Calculated properties

With RPBE, we obtain for S substituting for Al at the Σ5 (210)[001] symmetric tilt grain boundary in L12 Al3Sc (0.89 solute atoms per nm²) (remark: not checked against measurements) a segregation energy at the most favourable site relative to the corresponding bulk Al3Sc site, negative if bound of -1.21 eV.